{"formula": "WRh2Al", "sg": "P4/mmm", "case": "+1% biaxial strain in the (100) plane", "xc": "r2SCAN", "average DOS within approximately ±0.2 eV of the Fermi level [states/eV per atom]": 0.288, "mean carrier speed at the Fermi energy [10⁵ m/s]": 6.443, "E_strain [meV atom⁻¹]": 4.595, "⟨σ∥⟩ (tension positive) [GPa]": 5.186}
{"formula": "CrCo", "sg": "No. 62", "case": "at 20 gigapascals", "xc": "LAK", "average DOS within approximately ±0.2 eV of the Fermi level [states/eV per atom]": 1.031}